{"formula": "triclinic C₁₇H₁₉IrOS", "sg": "P1̄, #2", "xc": "r2SCAN+rVV10", "mean Bader charge (Ir) [e]": 0.59, "mean Bader charge (H) [e]": 0.04, "mean Bader charge (C) [e]": 0.00, "mean Bader charge (O) [e]": -1.20, "mean Bader charge (S) [e]": -0.20}
{"formula": "tetragonal Zr₂AgAu", "sg": "P4mm, #99", "xc": "r2SCAN", "mean Bader charge (Zr) [e]": 1.02, "mean Bader charge (Ag) [e]": -0.67, "mean Bader charge (Au) [e]": -1.18}